Calculations on spinel MgNi2O4 with r2SCAN yield a density of 4.95 g/cm³, a cohesive energy of 4.79 eV/atom and a states at Fermi level of 0.53 per eV per atom.
Calculations on Na10Ba2O7 (space group Cm) with PBEsol yield a density of 3.28 g/cm³.
With r2SCAN+U, we obtain for CoCrO5Sr2 (space group No. 26) a density of 5.23 g/cm³.
Calculations on Cd2Sb2Sr (space group No. 164) with PBE yield a density of 5.89 g/cm³, an energy above competing phases of -50 meV/atom, a cohesive energy of 2.22 eV/atom and a states at Fermi level of 0.02 per eV per atom.